DFT results

| Crystal | Space group | System | Functional | Remark | Result | expt. |
|---|---|---|---|---|---|---|
| Ag3 Al4 Ni1 | P4/mmm | - | HSE06 hybrid DFT | - | calculated bandgap energy 0.0 eV | - |
| Ni1 Si1 Zr4 | I422 | - | r2SCAN meta-GGA | - | D_calc 6.611 g cm⁻³; mean nearest-neighbour distance 2.750 angstrom; lattice constant a 6.516 angstrom; lattice parameter c 5.344 angstrom; Si-site bond length averaged over the 10 nearest neighbours 2.766 angstrom | - |
| SrMg2CuGa | I4mm | - | DFT-LDA | - | electronic density of states near the Fermi level (within about 0.2 eV) 0.687 states/eV per atom | - |
| MgAu2ZnAl | P3m1 | - | HSE06 hybrid DFT | - | cell volume per atom 18 A^3/atom | - |
| BaO2 | Cmcm | -1.2% uniaxial strain along [010] | DFT (PBEsol) | - | energy relative to the unstrained structure 0.040 meV/atom; σ_uniaxial (tensile > 0) -0.050 GPa | - |
| Hg1 K1 P1 Rb1 | P63mc | - | HISS | - | electronic density of states near the Fermi level (within about 0.2 eV) 0.604 states/eV per atom | - |
| SrLaPSe | R3m | - | TASK | - | electron band mass 0.43 m0 | - |
| Si3CN4 | Pm | - | RPA@r²SCAN | - | E_mix (ref. CN and SiN, both Pnnm) 183.5 meV/atom | - |
| Cs2 Hg1 Na2 P2 | R-3m | - | BLYP+D3(BJ) | doubtful | static dielectric constant ε0 9 | - |
| Ag2 Ba1 Si2 | I4/mmm | -2% biaxial strain in the (110) plane | optB88-vdW | - | calculated bandgap energy 0.0 eV | - |
| L12 Pt3Ni | Pm-3m | - | r²SCAN+SOC | - | maximum atom-resolved spin moment 0.971 μ_B; max. abs. orbital moment on a single atom 0.079 μ_B | - |
| Hg3 Li1 Pd2 Y6 | I4mm | - | HSE06 hybrid DFT | - | enthalpy of formation -0.7 eV/atom | - |
| Mg1 Sn1 Te2 | R-3m | at 2 GPa | DFT (PBEsol) | - | cell volume per atom 28 A^3/atom | - |
| Fe1 P1 S1 | P21/c | - | GW (G0W0@HSE06) | - | calculated bandgap energy 1.3 eV | band gap = 0.25 eV (arsenopyrite type, ceramic, thermal gap, from resistivity above 500 K, resistivity vs temperature) |
| As1 I1 Li6 O5 | F-43m | - | AFQMC | - | atomization energy per atom 4.164 eV/atom | - |
| B3 N2 P1 | I-4m2 | - | GW (G0W0@PBE) | - | calculated minimum vertical band gap 2.587 eV | - |